Computed values

Compound & Symmetry & Case & Functional & Remark & Result \\
\hline
Ba$_{2}$KF$_{6}$ & Immm, #71 & - & HSE & - & computed bandgap E$_{g}$ for a single spin orientation 8.90 eV \\
WSnCu$_{6}$Se$_{8}$ & F-43m, #216 & 119Sn Mössbauer spectrum & r²SCAN & - & δ(Sn) relative to CaSnO$_{3}$ or SnO$_{2}$ 1.85 mm/s; Sn quadrupole splitting 0.00 mm/s \\
Ga$_{4}$Rh$_{4}$La$_{3}$ & I-43m, #217 & - & r²SCAN & - & shear modulus G 34.2 GPa; Young's modulus 93.1 GPa; Poisson ratio 0.36; ρ 8.07 g/cm³; bulk modulus 113 GPa; universal anisotropy index A^U 0.01 \\
LaRh3Sn2 & P6mm & - & r²SCAN & - & R at λ = 450 nm 42 %; R at λ = 550 nm 48 %; R at λ = 633 nm 57 %; R at λ = 650 nm 58 % \\
intermetallic SmCuGa₃ & I4mm, #107 & - & r²SCAN & - & unscreened plasma energy of the conduction electrons 4.91 eV; lowest of the three principal unscreened plasma energies 4.07 eV; lowest plasmon frequency 14.16 eV; absorptance averaged over the solar spectrum in the opaque limit 39 %; daylight transmission at 10 nm thickness 16 %; width of the photon-energy range with hyperbolic dispersion 0.00 eV \\
Mg2Ga2Se5 & P-3m1 & - & r2SCAN+rVV10 & - & electron mass m* in the basal (ab) plane 0.14 m0; conduction-band effective mass along c 0.25 m0 \\
Al$_{12}$MoMg$_{16}$ & R3m, #160 & - & r²SCAN & - & mean Bader charge on magnesium atoms 1.41 e; mean Bader charge on molybdenum atoms -1.63 e; mean Bader charge on aluminum atoms -1.74 e \\
Zn$_{2}$Cu$_{7}$Y$_{3}$ & R-3m, #166 & - & r²SCAN & - & unscreened plasma energy of the conduction electrons 4.09 eV; lowest of the three principal unscreened plasma energies 3.78 eV; lowest plasmon frequency 12.20 eV; plasmonic quality factor −ε$_{1}$/ε$_{2}$ at 633 nm 0.97; absorptance averaged over the solar spectrum in the opaque limit 31 %; daylight transmission at 10 nm thickness 34 % \\
Pu$_{2}$PdKSe$_{4}$ & Cmcm, #63 & - & r2SCAN+rVV10 & - & Pd 4d partial density of states at the Fermi level per eV per Pd atom 0.66; Pu 6d partial density of states at the Fermi level per eV per Pu atom 0.10; Pu 5f partial density of states at the Fermi level per eV per Pu atom 1.24; Se 4p partial density of states at the Fermi level per eV per Se atom 0.19 \\
ZnNa$_{2}$Ge & Cmcm, #63 & - & r²SCAN & - & R at λ = 450 nm 54 %; R at λ = 550 nm 54 %; R at λ = 633 nm 47 %; R at λ = 650 nm 46 % \\
AmKCs$_{2}$Br$_{6}$ & Fm-3m, #225 & - & r2SCAN+rVV10 shifted to the HSE06 gap & - & long-wavelength index of refraction 1.65; high-frequency dielectric constant 2.74; refractive index at 589 nm 1.68; Abbe number 22; threshold energy for direct absorption of 1 per micrometer 2.80 eV; computed E$_{onset}$ − E$_{g}$ 0.13 eV \\
AgCu$_{3}$Sc$_{4}$ & Pmmm, #47 & - & r²SCAN & - & volume-normalized absorption cross section of a small nanosphere in water (400–700 nm) 26 μm²/μm³; volume-normalized absorption cross section of a small nanosphere in water (700–1350 nm) 9.5 μm²/μm³ \\
La$_{3}$BS$_{6}$ & Cmc2$_{1}$, #36 & - & r2SCAN + SOC & - & spin-splitting energy ΔE (VB) 5 meV; valence-band spin-splitting coefficient α 0.05 eV Å; spin-splitting energy ΔE (CB) 0.00 meV \\
Ca$_{3}$Al$_{2}$Se$_{6}$O$_{18}$ & R-3c, #167 & - & r²SCAN & - & computed band gap 4.33 eV \\
PuSnCl5 & P21/m & - & r2SCAN+rVV10 & - & magnitude of the Pu spin magnetic moment with spin-orbit coupling 4.52 μB; total spin magnetic moment with spin-orbit coupling 4.85 μB per formula unit \\
Au5ZnSn & P4/mmm & 119Sn Mössbauer spectrum & r²SCAN & - & δ(Sn) relative to CaSnO$_{3}$ or SnO$_{2}$ 2.27 mm/s; Sn quadrupole splitting -0.03 mm/s \\
Ag8AuZn2 & C2/m & - & r²SCAN & - & density of electronic states at ε$_{F}$ 0.25 per eV per atom \\
K3Ce3PaS8 & R-3m & - & r2SCAN+rVV10 & - & magnitude of the Ce spin magnetic moment with spin-orbit coupling 0.99 μB; magnitude of the Pa spin magnetic moment with spin-orbit coupling 0.79 μB; total spin magnetic moment with spin-orbit coupling 3.90 μB per formula unit \\
Mn$_{2}$TbBaO$_{5}$ & P4/nmm, #129 & - & HSE & 4f levels left out & computed smallest direct band-gap energy E$_{g}$,dir 1.94 eV \\
LiSr3AuO6 & R-3c & - & r2SCAN shifted to the HSE06 gap & - & long-wavelength index of refraction 2.09; high-frequency dielectric constant 4.38; refractive index at 589 nm 2.17; Δn(λ → ∞) 0.031; 589 nm birefringence 0.038; Abbe number 18 \\
Pd$_{2}$BaO$_{3}$ & I4$_{1}$/amd, #141 & - & r²SCAN & - & electron mass m* in the basal (ab) plane 2.1 m0; conduction-band effective mass along c 0.62 m0 \\
AlZn$_{2}$AgO$_{4}$ & I-42m, #121 & - & r²SCAN & - & bulk modulus B$_{0}$ 140 GPa \\
ZnNi$_{9}$Hf$_{2}$ & P4/mmm, #123 & - & r²SCAN & - & mean Bader charge on hafnium atoms 1.59 e; mean Bader charge on nickel atoms -0.39 e; mean Bader charge on zinc atoms 0.31 e \\
Zn$_{3}$Ru & I4/mmm, #139 & - & r²SCAN & - & average Bader volume per Ru atom 17.7 Å³; average Bader volume per Zn atom 12.2 Å³ \\